Calculated properties

## triclinic BiAs7O12 (P1)
PBEsol+D3 results
conduction-band effective mass: 1.08 mₑ

## 2H-LiTaS2, -1.5% [1-100] uniaxial strain
PBEsol results
remark: doubtful
conduction-band effective mass: 0.45 mₑ